{"compound": "a free-standing (-101) film of 16 cation layers cut from monoclinic (P21/c) Hf0.5Zr0.5O2", "system": "Hf and Zr in alternate planes, bare", "method": "PBEsol on r²SCAN+rVV10 geometries", "remark": "not checked against measurements", "surface energy σ (mean of both faces) [J m-2]": 1.42, "energy above the bulk monoclinic (P21/c) polymorph [meV per cation]": 193.4, "absolute difference in E_vac between the top and bottom surfaces [eV]": 0.00}
{"compound": "gas-phase protolysis IrCp(CO)2 + N2H4 → Ir(NH2NH)(CO)2 + CpH", "method": "ωB97M-V//ωB97X-D3(BJ)", "remark": "this method missed its lab check on transition metals' reaction enthalpies", "H(products) − H(reactants) at 298 K [kJ mol⁻¹]": 94.3, "reaction Gibbs free energy (T = 100 °C, p = 1 bar) [kJ mol⁻¹]": 90.4, "reaction Gibbs free energy (T = 200 °C, p = 1 bar) [kJ mol⁻¹]": 89.1, "reaction Gibbs free energy (T = 300 °C, p = 1 bar) [kJ mol⁻¹]": 87.7, "reaction Gibbs free energy (T = 400 °C, p = 1 bar) [kJ mol⁻¹]": 86.2}